Formula  Symmetry  Case  Theory  Remark  Ionisation energy [eV]  observed
chloromagnesite (magnesium dichloride)  -  atomically thin sheet, 1L nanosheet  revPBE+D3(BJ)  -  8.2  -
CsKSnCl6  F-43m  (110) surface, 11.2 Å film  HSE06@PBE  -  8.3  -
Al5InAs6 (aluminum indium arsenide)  Cm, no. 8  (010) slab, film thickness 12.2 Å  PBE  -  5.3  -
ScSbSe2Te  R3m, no. 160  atomically thin sheet, 1L nanosheet  PBE+D3(BJ)  doubtful  6.0  -
Al2Se3  Cc  (010) surface, 13.4 Å film  PBEsol  -  6.0  -
hexagonal Na3Bi  P63/mmc  (0001) surface, 9.6 Å film  PBEsol  -  2.9  -
trilithium arsenide(11-20)  P6/mmm, no. 191  film thickness 11.3 Å  PBEsol  -  4.0  -
Sb2SSeTe  -  atomically thin sheet  HSE06  doubtful  6.2  -
lutetium trifluoride(0001)  P-3c1, no. 165  film thickness 6.8 Å  optB88-vdW  -  9.2  -
NaLiCl2 (sodium lithium chloride)  R-3m, no. 166  (11-20) slab, film thickness 5.6 Å  PBEsol  -  6.2  -
In5PAs4  R3m  (11-20) surface, 8.7 Å film  PBE  -  5.0  -
MgZnTe2 (magnesium zinc telluride)  R3m, no. 160  (11-20) slab, film thickness 4.4 Å  HSE06@PBE  -  6.2  -
Al2PAs(11-20)  P3m1, no. 156  film thickness 15.7 Å  PBEsol  -  5.4  -
Sr2PbO4-type cadmium orthostannate(010)  -  film thickness 14.9 Å  LDA  -  6.2  -
aluminium antimonide(110)  -  film thickness 4.4 Å  LDA  -  5.4  ionisation energy 5.22 eV (single crystal, (110) face, 2e+17 carriers per cm³, 300 K, p-type, photoemission threshold)
trimagnesium diphosphide(11-20)  P-3m1, no. 164  film thickness 10.3 Å  PBEsol  -  4.4  -
KLaTi2O6 (potassium lanthanum titanium oxide)  I-42m, no. 121  (100) slab, film thickness 8.3 Å  LDA  -  6.3  -
MgCdZnO3 (magnesium cadmium zinc oxide)  Cm, no. 8  (010) slab, film thickness 6.6 Å  HSE06@PBE  -  7.1  -
In3Al2P5  I-4m2  (100) surface, 6.1 Å film  PBEsol  -  5.3  -
iron diarsenide(100)  Pnnm, no. 58  film thickness 7.9 Å  PBE0  -  5.1  -
ScInN2 (scandium indium nitride)  Pmmn, no. 59  (010) slab, film thickness 9.0 Å  PBE  -  4.0  -
Li2HCl(11-20)  R-3m, no. 166  film thickness 5.0 Å  PBE  -  5.2  -
gallium(III) antimonide  -  (110)-oriented slab, approximately 13 Å thick, with As on the outermost Sb sites  PBE  -  4.6  -
monoclinic GaAlO3(001)  C2/m, no. 12  film thickness 5.6 Å  HSE06@PBE  -  8.0  -